Calculated properties

Q: What does r2SCAN meta-GGA give for Pt$_5$Cu in Cmmm, #65?
A: The unit cell dimension a is 3.884 angstrom, the unit-cell edge length b is 11.73 angstrom and the unit cell dimension c is 3.885 angstrom.

Q: What does r²SCAN+D3(BJ) give for Al substituting for Sn in SnSiC2 in R3m (1 in 7)?
A: The near-Fermi-level density of states (DOS, window half-width ≈ 0.4 eV) is 0.104 states/eV per atom.

Q: What does rVV10 give for a Se$_\text{S}$ center (site 3 of 6) in HfTaSnS$_6$ in P3m1, #156 (sublattice concentration 1/24)?
A: The substitution energy is 0.46 eV.

Q: What does MACE-MPA-0 (machine-learned potential) give for a WNi$_2$(10-10) slab in P6/mmm, #191 (film thickness 7.0 Å)?
A: The E$_{surf}$ is 2.70 J/m2.

Q: What does MEAM (force field) give for MnFeNi$_6$ in P4/mmm, #123?
A: The incompressibility is 180 GPa.

Task: estimate the HSEsol result for a Ga$_2$Al$_3$O$_8$(1 0 0) slab in C2/m, #12 (film thickness 13.5 Å).
Answer: near-Fermi-level density of states (DOS, window half-width ≈ 0.2 eV) 0.390 states/eV per atom

Task: estimate the DFT (PBEsol) result for HfIrRhNi in Pmmm, #47.
Answer: near-Fermi-level density of states (DOS, window half-width ≈ 0.4 eV) 0.857 states/eV per atom

Task: estimate the MS1 result for a neutral In-on-Cu antisite in LiCuIn2S4 in I-4 (40-atom cell, from the pure elements) (remark: doubtful: it includes the strain energy of another functional's geometry).
Answer: formation energy E$_f$ 1.67 eV

Q: What does DFT-LDA give for LuInI$_6$ in C2, #5 (remark: doubtful)?
A: The electron band mass is 0.55 m_e.

Q: What does r2SCAN meta-GGA give for the (100) surface of Sr2Pd4P3 in I-4m2 (6.3 Å film)?
A: The mean nearest-neighbour (NN) spacing is 2.527 angstrom, the geometric slab thickness excluding atomic radii is 4.848 angstrom and the separation of the closest pair of atoms is 2.267 angstrom.

Task: estimate the PET-OMAD-S (machine-learned potential) result for a neutral In-on-La antisite (site 2 of 2) in CaLa3In12 in P4/mmm (32-atom cell, from the pure elements).
Answer: formation energy E$_f$ 2.11 eV

Task: estimate the OFR2 result for Al$_5$Ga$_3$Ge$_4$O$_{20}$ in P1, #1 (remark: doubtful: it includes the strain energy of another functional's geometry).
Answer: enthalpy of formation -2.28 eV per atom

Q: What does r2SCAN meta-GGA give for a neutral vanadium-on-selenium antisite (7-fold site) in V$_4$SbSe$_8$ in I-4m2, #119 (26-atom cell, chemical potentials of the pure elements) (remark: doubtful: it includes the strain energy of another functional's geometry)?
A: The formation energy E$_f$ is 0.67 eV.

Task: estimate the GW (G0W0@r²SCAN) result for RbCrC$_2$O$_6$ in R-3, #148.
Answer: calculated widest band gap in the vicinity of the Fermi level 5.153 eV and calculated energy separation between the highest filled and lowest empty states 5.153 eV

Task: estimate the MS0 result for a BiAlTe$_3$(0 1 0) slab in P2$_1$/m, #11 (film thickness 12.4 Å) (remark: doubtful: it includes the strain energy of another functional's geometry).
Answer: E$_{surf}$ 0.17 J/m2

Task: estimate the GW (G0W0@r²SCAN) result for Cs3Cd3SCl5Br3 in Cm (middle pair).
Answer: calculated widest band gap in the vicinity of the Fermi level 2.324 eV and calculated energy separation between the highest filled and lowest empty states 2.324 eV

Q: What does r2SCAN meta-GGA give for a Sr$_2$Bi$_3$(0 0 1) slab in Pnna, #52 (film thickness 6.6 Å)?
A: The workfunction is 3.58 eV.

Task: estimate the DD-RSH-CAM result for Bi substituting for Te (next to 1 Ag and 2 In) in AgIn4AlTe8 in P-42m (1 in 16) (remark: doubtful).
Answer: total magnetization of the cell 1 Bohr magnetons

Task: estimate the r²SCAN+D3(BJ) result for a C$_\text{B}$ center in MoB$_3$ in R-3m, #166 (sublattice concentration 1/24).
Answer: near-Fermi-level density of states (DOS, window half-width ≈ 0.4 eV) 0.150 states/eV per atom

Task: estimate the DFT (PBEsol) result for a Mn$_4$NiAuN$_2$(11-20) slab in P-6m2, #187 (film thickness 7.0 Å).
Answer: workfunction 4.31 eV

Task: estimate the r2SCAN meta-GGA result for an As$_\text{Se}$ center in Mg$_3$CdSe$_4$ in P-43m, #215 (sublattice concentration 1/16).
Answer: substitution energy 3.11 eV

Task: estimate the DFT (PBEsol) result for a Zn$_\text{Ga}$ center in HfNiGa in P-62m, #189 (sublattice concentration 1/9).
Answer: near-Fermi-level density of states (DOS, window half-width ≈ 0.4 eV) 0.450 states/eV per atom

Task: estimate the DFT (PBEsol) result for a Cd$_2$Zn$_3$S$_3$Se$_2$(1 0 0) slab in Imm2, #44 (film thickness 7.9 Å).
Answer: E$_{surf}$ 0.41 J/m2

Q: What does HSE06 hybrid DFT give for an InSn(11-20) slab in P-6m2, #187 (film thickness 19.4 Å)?
A: The calculated E$_g$ is 0.00 eV.
When bulk InSn (phase not stated) is measured, the band gap is 0 eV (a metal, no gap).